Antisite–interstitial pair (Sc_Al + Al_i) in Al3Sc [Pm-3m] (minimum-energy arrangement from the configurations searched) was studied in r²SCAN + dilute-defect thermodynamics (remark: not checked against measurements), where its E_f^eff (300 °C, stoichiometric) equals 4.29 eV, its effective defect formation energy E_f,eff from the local Arrhenius slope of concentration at 300 °C, off-stoichiometric with 0.2 at.% excess Al equals 5.57 eV and its effective defect formation energy E_f,eff from the local Arrhenius slope of concentration at 300 °C, off-stoichiometric with 0.2 at.% excess Sc equals 2.96 eV.